DFT results

La-doped Σ5 (310)[001] symmetric tilt grain boundary of bcc Mo, 1 solute atom per 0.78 nm² by PBEsol (remark: only its sign in r2SCAN was checked against measurements) => Rice-Wang strengthening energy per solute atom (positive = strengthening, negative = embrittling), solute in its most stable site on either fracture surface -3.38 eV